DFT results

Formula  Space group  Case  Functional  Remark  Density of states within about 0.4 eV of the Fermi level [states/eV per atom]
NbWS3Te  #156  Sb_Te, +0.8% biaxial strain in the (0001) plane (indexed on the ordered cell), 1 in 4  LDA  doubtful  0.543